First-principles data

Compound; Symmetry; Theory; ΔEf [eV per atom]
PdPtBe; P4/mmm; r²SCAN; -0.53
Sr3CaSb2O; Immm; r²SCAN; -1.85
ThGa; Cmcm; r²SCAN; -0.60
Be(N3)Cl; Pnna; r²SCAN+rVV10; -0.42